With r²SCAN, we obtain for monoclinic Ti2NbMo [C2/m] a ΔEf of -0.02 eV/atom.

Calculations on SrNiHf2N4 [Cmcm] with r²SCAN yield a ΔEf of -1.34 eV/atom.

Calculations on tetragonal Ca2YbCu2O4Cl2 [I4/mmm] with r2SCAN+U yield a ΔEf of -2.31 eV/atom.

With r2SCAN+rVV10, we obtain for monoclinic Rb3Tl2NpSe6 [C2/m] a ΔEf of -1.06 eV/atom.

Calculations on tetragonal Th2Pt4BeSi3 [P-4m2] with r²SCAN yield a ΔEf of -1.14 eV/atom.

Calculations on monoclinic KUOS2 [P21/m] with r2SCAN+rVV10 yield a ΔEf of -2.12 eV/atom.

With r²SCAN, we obtain for orthorhombic LiLaCd2O4 [Cmcm] a ΔEf of -2.11 eV/atom.

With r²SCAN, we obtain for rhombohedral Sc4OsCu2Ga [R-3m] a ΔEf of -0.47 eV/atom.

Calculations on triclinic C20H18F4N2NiO6 [P-1] with r2SCAN+rVV10 yield a ΔEf of -0.43 eV/atom.

With r²SCAN, we obtain for CaYGa3 [Cmcm] a ΔEf of -0.63 eV/atom.

Calculations on triclinic C11H8BrNO3 [P-1] with r2SCAN+rVV10 yield a ΔEf of -0.15 eV/atom.

Calculations on triclinic C16H36N4NiO4P2S4 [P-1] with r2SCAN+rVV10 yield a ΔEf of -0.32 eV/atom.

Calculations on monoclinic Li2CeS3 [C2/m] with r²SCAN yield a ΔEf of -1.77 eV/atom.

With r²SCAN, we obtain for monoclinic BaAg3Ga2 [C2/m] a ΔEf of -0.24 eV/atom.

With r2SCAN+rVV10, we obtain for tetragonal ordered AlSb0.5As0.5 [P-4m2] a ΔEf of -0.39 eV/atom.

Calculations on orthorhombic Co2Ga [Pnma] with r²SCAN yield a ΔEf of -0.06 eV/atom.